DFT results

Task: estimate the derived from displacements and Berry phases for the dielectric response (r2SCAN+U) result for LaVO₃ [Pnma, No. 62].
Answer: mean frequency of the polar vibrations 196 cm⁻¹

Q: What does derived from displacements and Berry phases for the dielectric response (r2SCAN+U) give for MnFeGaO₄ [Imma, No. 74]?
A: The mean frequency of the polar vibrations is 342 cm⁻¹.

Q: What does derived from displacements and Berry phases for the dielectric response (r2SCAN) give for GdAlO3 perovskite [Pnma]?
A: The mean frequency of the polar vibrations is 230 cm⁻¹.

Q: What does derived from displacements and Berry phases for the dielectric response (r2SCAN+U) give for Li₂Ni₃AlO₆ [C2, No. 5]?
A: The mean frequency of the polar vibrations is 314 cm⁻¹.